Computed values

- gaseous Bi(SH)3, name: tris(sulfanyl)bismuth: G0W0@ωB97X-D3(BJ)//ωB97X-D3(BJ) EB of occupied level 1 (numbered from the HOMO, degenerate levels grouped) 9.2 eV
- Al(acac)I adsorbed on Al-terminated Ni2Al3(10-11), acac: acetylacetonate: rev-vdW-DF2 Al–I bond distance in the adsorbate 2.52 Å
- gas-phase reaction HfCp2Cl2 + cyclo[OSiH2OSiH2] → Hf(OSiH2OSiH2(cyclo[CHCHCHCHCH]))CpCl2, second reactant: a molecular model of a siloxane ring of two Si; surface modeled: silica: ωB97X-D3(BJ) internuclear separation of the reacting Hf–C bond in the first reactant 2.48 Å, Mayer bond order of the reacting Hf-C bond in the first reactant 1.80, q(Hf) (Hirshfeld, reactant 1) 0.51 e, length of the reacting Si–O bond in the second reactant 1.68 Å, Mayer bond order of the reacting Si-O bond in the second reactant 1.06, second reactant's Hirshfeld charge on the reaction-site silicon atom 0.5 e
- α-cristobalite SiO2(101) with 4.9 single silanols per nm², band of the bend of OH bonded to Hf and Si (one mode per cell) at the reacting site before the step O-HfCl3* + H → O-HfCl2* + HCl (earlier: HfCl4 binds at O-H and loses Cl as HCl), 1.6 nm² cell: r2SCAN+rVV10 (remark: not checked against measurements) IR intensity per cell with the field normal to the surface 120 km/mol
- crystalline GaF3 in R-3c, etch reaction GaF3(s) + 2 Hacnac(g) → GaF(acnac)2(g) + 2 HF(g) (acnac = 4-iminopent-2-en-2-olate): r2SCAN+rVV10 ΔE_overall per atom removed 1.71 eV
- t-hafnium(IV) oxide, Rh at the Hf position: DD-RSH-CAM (remark: less sure for a partly filled d or f shell) transition level ε(0/+2) measured from the VBM 2.35 eV, transition level ε(0/+2) measured down from the CBM 5.00 eV, acceptor ionization energy (-1/0) 2.95 eV, transition level ε(-1/0) measured down from the CBM 4.40 eV, transition level ε(-2/-1) measured from the VBM 3.40 eV, transition level ε(-2/-1) measured down from the CBM 3.94 eV
- hydroxylated wurtzite ZnO(0001) (5.6 bridging OH/nm²), F atom (bonded to B, and to Zn of the surface; one of 2 alike) of intact adsorbed BF3, adsorbed at an areal density of 0.92/nm²: HSE06 ΔSCF on r2SCAN+rVV10 geometries (remark: its lab check passed, but had no case like this; the slab has an unscreened polarization field; the slab's own field lowers the top's lines by roughly 0.2 eV against the substrate's; a bond of the surface opens) binding energy Eb of the fluorine 1s level with respect to the vacuum level of the surface without adsorbates (calibrated to one measured line) 689.28 eV
- hydroxylated (0001) surface of α-Al2O3 at a bridging OH coverage of 15.3 nm⁻², band of the skeletal bend at C bonded to O and Ru (mixed with the skeletal bend at Ru bonded to six C and O; the higher in wavenumber of 2 such; one mode per cell) at the reacting site after the step Ru(chd)(CO)3 → Ru(chd)(CO)2* + CO (chd = 1,3-cyclohexadiene), in-plane cell area of 1.4 nm²: rev-vdW-DF2 (remark: not checked against measurements; the product may have lower forms; less sure, as it couples to atoms that were held) IR intensity per cell with the field normal to the surface 0.1 km/mol
- transition state in the aqueous oxidation of the Ge-H bond of Ge(GeH3)3-H (a cluster model of germanium) by H2O2 with F⁻, 3 further explicit waters, etchant at 1 mol/L, its parts already together, one-step oxidation; at this point: Ge-O forms, H-O forms, Ge-H breaks, O-O breaks and H transfer: ωB97M-V/SMD//B3LYP-D4 (remark: probably too high, as this functional overestimates saddles with a long O-O bond) WBI(Ge–H_leaving) 0.63, IAO charge on the central Ge atom 0.07 e, charge of the departing H atom in the intrinsic atomic orbital basis 0.05 e, WBI of the forming Ge–O bond 0.12
- SiO2 on 3C-SiC(001), O atom (bonded to 2 Si at 1.62 Å with an angle of 170°; 5.0 Å into the amorphous SiO2 from the interface) in a stack: r2SCAN ΔSCF on HSE06 geometries (remark: atoms' shifts narrowly missed their lab check; one small model of the interface) O 1s core-level shift with respect to the mean binding energy in the a-SiO2 interior 0.17 eV
- Σ5 (210)[001] symmetric tilt boundary in fcc Cu containing interstitial B, 30-site bicrystal (narrowest width 3.6 Å, GBs 12 Å apart) with one B per 0.14 nm² of GB, stretched normal to the GB plane at 0 K with the lateral cell vectors frozen: DFT (PBEsol) (remark: not checked against measurements; usually a few % past an instability) ideal tensile strength (maximum normal stress) 22.7 GPa
- one additional W atom in an amorphous borosilicate network with four B atoms per 15 Si atoms, charge state 0, averaged over the lowest-energy site in each cell: r2SCAN+rVV10 on r2SCAN geometries (remark: not checked against measurements; the glass is a bond-switching model) formation energy in the W-rich limit (bulk W reference) 5.39 eV, solution energy relative to an isolated W atom -2.96 eV
- HfZrO4 in Pc, La on Zr's site next to a vacancy of O, on the O site with 1 Hf + 2 Zr neighbours at a mean 2.11 Å, net spin 1 μB at charge 0 and 0 μB at charge -1: HISS (remark: such values missed their lab check) reorganization energy in charge state 0, from the optimized geometry of charge state -1 0.92 eV, Huang–Rhys factor in charge state 0, starting from the geometry of charge state -1 22, effective vibrational energy ħΩ of the charge 0 state along the 0/-1 configuration coordinate 33 meV, reorganization energy in charge state -1, from the optimized geometry of charge state 0 0.87 eV, Huang–Rhys factor in charge state -1, starting from the geometry of charge state 0 22, effective vibrational energy ħΩ of the charge -1 state along the 0/-1 configuration coordinate 32 meV
- β-Si3N4(0001) with surface densities of 6.0 nm⁻² for NH2 and 6.0 nm⁻² for NH, band of the C-C stretch of CH2 bonded to C and Ru (mixed with the C-C stretch of CH3 bonded to C; the lower in wavenumber of 2 such; one mode per cell) at the reacting site after the step Ru(dmbd)(CO)3 → Ru(dmbd)(CO)2* + CO (dmbd = 2,3-dimethylbutadiene), in-plane cell area of 1.5 nm²: rev-vdW-DF2 (remark: not checked against measurements; the product may have lower forms) IR intensity per cell with the field normal to the surface 0.1 km/mol
- clean (110) surface of GaAs, surface As atom (bonded to 3 Ga, and to Si of the adsorbate; 0.3 Å below the adsorbate-free surface's top heavy atom) beside the adsorbed product of the step Si2Cl6 → SiCl3* + SiCl3* (SiCl3 = trichlorosilyl), adsorbed at an areal density of 0.74/nm²: r2SCAN ΔSCF on r2SCAN+rVV10 geometries (remark: its lab check passed, but had no case like this; the product may have lower forms) XPS chemical shift of As 3d5/2 from the substrate component 0.74 eV, As 3d5/2 XPS shift due to initial-state effects, measured from the substrate's own peak 0.54 eV, final-state term of ΔEB(As 3d5/2) relative to the substrate peak 0.20 eV
- Al(CH3)2_ads + CuI_ads → Al(CH3)2I_ads + Cu_ads on mixed Al/Cu-terminated θ-CuAl2(101): harmonic transition-state theory on RPBE//rev-vdW-DF2 (remark: an adsorbate has partly split) base-10 logarithm of the per-site reverse rate constant in s⁻¹ at 300 °C and unit coverages 10.4